compound	space group	method	ZnSe–CdSe mixing energy (P42/mnm endmembers as reference) [meV per atom]
ordered Zn0.75Cd0.25Se	Amm2, No. 38	Stillinger-Weber (force field)	12.38